Computed values

According to HSE06-D3(BJ)//r2SCAN+rVV10 with a CCSD(T) cluster correction, the etch step (*CH2)2(*O)SiF + HF(g) + NH3(g) → (*CH2)2SiF2 + *OH + NH3(g) (HF breaking the Si-O back bond, with NH3 as the proton's relay; CH2 in place of two of the site's O neighbours) on hydroxylated α-cristobalite SiO2(101) (4.9 OH/nm², single silanols) (1.63 nm² cell) (remark: not checked against measurements; a better way to the gas may need less) has a desorption energy of the gaseous product of 0.40 eV.